Calculated properties

Formula	Space group	Case	Functional	ΔHf [eV atom⁻¹]	experimental value
AgI (silver iodide)	P6₃/mmc, #194	-	r2SCAN+D4	-0.23	AgI (phase not stated): formation enthalpy -61.84 kJ/mol (298 K)
intermetallic Li₃Pd₂Bi₂	R3m, #160	-	DFT (r2SCAN)	-0.51	-
γ-VH₂	Fm3̄m, #225	NM calculation	DFT (r2SCAN)	-0.24	-
RbIn(OH)4	C2	-	DFT (r2SCAN)	-1.38	-
P2 S6 Zn2	C2/m, #12	-	r2SCAN+rVV10	-0.53	-
C3 N3 Rh1 Sr3	P6₃/m, #176	-	DFT (r2SCAN)	-0.73	-
F3 N3 O2 Zr4	P1, #1	-	r2SCAN+D4	-3.10	-
O4 Si1 Tl4	I4̄, #82	-	DFT (r2SCAN)	-1.47	-
F2 O3 Se1 Zr1	Pnma, #62	-	DFT (r2SCAN)	-2.59	-
Cl1 Cs1 O3 U1	C2/m, #12	-	DFT (r2SCAN)	-2.82	-
As2 Se3	R3̄m, #166	-	r2SCAN+rVV10	-0.10	As2 Se3 (rhomb): formation enthalpy -102.5 kJ/mol (298 K)
Hg₄I (mercury iodide)	P6/mmm, #191	-	r2SCAN+rVV10	-0.04	-